Within DFT (r2SCAN), Cl substituting for Cu at the coincidence interface of Al-terminated θ-CuAl2(001) with Ti(0001) (one solute per 1.08 nm² of interface, lattice-matched at 3:15 surface cells with a 15° twist, mismatch strain of 0.1% and -3.6% taken up by Ti) (remark: not checked against measurements; an idealized interface, with no sites tried inside the Ti; the partner has distorted; may depend strongly on the coverage; the host has moments that may be an artifact; the interface was relaxed in a higher electronic state; the solute relaxes over 1 Å off that site) is found to have a segregation energy from its most stable form, off the lattice sites beside an empty Cu site, in bulk CuAl2 (negative if bound) (most stable site) of -2.42 eV.